crystal & system & functional & remark & E$_{bind}$ (> 0 if bound) relative to interstitial H 4.7 Å into amorphous InGaZnO$_{4}$, E$_{F}$ at VBM (a-InGaZnO$_{4}$) [eV] & binding energy (positive if bound) relative to interstitial H 4.7 Å into the amorphous InGaZnO$_{4}$, Fermi level at mid-gap of amorphous InGaZnO$_{4}$ [eV] \\
\hline
N replacing O, plus added H, near the interface of an amorphous Al$_{2}$O$_{3}$ layer on amorphous InGaZnO$_{4}$ & d$_{int}$ = 2.5 Å (in a-InGaZnO$_{4}$, from interface #1) & HSE06 & one site in one model; includes a wider rearrangement of the stack; its depth differs with its charge; the passivant doesn't stay bonded at the defect; not checked against measurements & -0.26 & -0.26 \\